monoclinic HfO$_2$, point defect H$_{O}$, 3-fold O site, q = -1, relaxed with H off-center
functional: DFT-r2SCAN
shortest H–O distance among the neighbors of H and of its initial site: 2.45 angstrom
radial force constant for the shortest H–O contact (counting O atoms neighbouring H or its unrelaxed site): 1.7 eV/Å²
hydrogen–oxygen separation (2nd closest O atom neighbouring H or its initial position): 2.51 angstrom
H–O bond-stretching force constant k (2nd closest O among the neighbours of H and of its original site): 1.2 eV/Å²
interatomic distance from H to its 3rd nearest O among the neighbours of H and of its original site: 2.55 angstrom
stretching constant k(H–O) for the 3rd nearest O among atoms neighboring H or its starting site: 1.4 eV/Å²